[LAK on r²SCAN geometries] glassy InGaZnO₄, O atom (bonded to 2 In, 1 Ga and 1 Zn at 1.85 to 2.42 Å), melt-quench model no. 6, without defects (remark: such values missed their lab check; a learned potential made the glass): ¹⁷O quadrupolar coupling constant C_Q = -2.70 MHz
[r²SCAN+rVV10] Y,Si-codoped polar orthorhombic (Pca2_1) ZrO₂ with Y on 12.5% and Si on 6.25% of the cation sites and compensating vacancies on 3.12% of the O sites, zero stress, one Zr₂₆Y₄Si₂O₆₂ special quasirandom structure (SQS) (remark: not checked against measurements): a-axis length = 5.251 angstrom, cell length b = 5.095 angstrom, c lattice parameter = 5.115 angstrom
[RPBE//PBE0-D3(BJ)] the gas-phase reaction Rh(C2H4)2Cp → Rh(C2H4)2 + Cp (remark: not checked against measurements): reaction enthalpy ΔrH at T = 298 K = 262.9 kJ/mol
[LDA on r²SCAN+rVV10 geometries] a free-standing (100) film of 4 cation layers cut from cubic (Fm-3m) HfO2, bare (remark: not checked against measurements; the film left that phase as it relaxed, and what it became depends on the search): surface excess energy per unit area relative to the parent crystal, averaged over both sides = 1.510 J/m², E − E(bulk monoclinic P21/c) = 764.4 meV per cation, magnitude of the vacuum-level step across the film = 0.00 eV